Computed values

Tl2NiF6 (Fm-3m)
functional: HSE06
calculated least direct gap: 2.28 eV